Simulation summary

Q: What does DFT-HSE06 give for tetragonal WO2 [I4/m, no. 87]?
A: The theoretical smallest valence-to-conduction band separation at the same k-point is 1.72 eV.

Q: What does DFT-HSE06 give for rhombohedral Ba3As2S6 [R3c, no. 161]?
A: The theoretical smallest valence-to-conduction band separation at the same k-point is 3.07 eV.

Task: estimate the r2SCAN+rVV10 result for ZnAl2SnAs4 [I-4].
Answer: theoretical smallest valence-to-conduction band separation at the same k-point 1.18 eV

Task: estimate the DFT-HSE06 result for Be3AlAsTe3 [P3m1].
Answer: theoretical smallest valence-to-conduction band separation at the same k-point 2.78 eV

Task: estimate the DFT-HSE06 result for rhombohedral ZnSrBaTeO6 [R-3, no. 148].
Answer: theoretical smallest valence-to-conduction band separation at the same k-point 4.27 eV and theoretical band gap with SOC 4.26 eV

Task: estimate the DFT-HSE06 result for tetragonal ZnLa2O4 [P42/ncm, no. 138].
Answer: theoretical smallest valence-to-conduction band separation at the same k-point 3.26 eV, theoretical band gap with SOC 3.26 eV, density ρ 6.87 g/cm³ and decomposition energy ΔE_d (compound minus competing phases) 89 meV per atom

Task: estimate the DFT-HSE06 result for orthorhombic Sn2K2O3 [Pmna, no. 53].
Answer: theoretical smallest valence-to-conduction band separation at the same k-point 1.51 eV and theoretical band gap with SOC 1.49 eV

Task: estimate the DFT-HSE06 result for orthorhombic TiAs2O5 [Pbcn, no. 60].
Answer: theoretical smallest valence-to-conduction band separation at the same k-point 2.53 eV, theoretical band gap with SOC 2.53 eV, density ρ 4.43 g/cm³ and decomposition energy ΔE_d (compound minus competing phases) 83 meV per atom

Task: estimate the DFT-HSE06 result for Sr3TiN3H [Cmcm].
Answer: theoretical smallest valence-to-conduction band separation at the same k-point 1.73 eV

Q: What does DFT-HSE06 give for TbErBr3 [Pbam] (remark: 4f levels left out)?
A: The theoretical smallest valence-to-conduction band separation at the same k-point is 1.29 eV.

Q: What does DFT-HSE06 give for monoclinic Ti2CaO5 [P21, no. 4]?
A: The theoretical smallest valence-to-conduction band separation at the same k-point is 3.16 eV, the density ρ is 4.01 g/cm³ and the decomposition energy ΔE_d (compound minus competing phases) is 38 meV per atom.

Task: estimate the DFT-HSE06 result for CuInSiS4 [I-4].
Answer: theoretical smallest valence-to-conduction band separation at the same k-point 2.37 eV and theoretical band gap with SOC 2.23 eV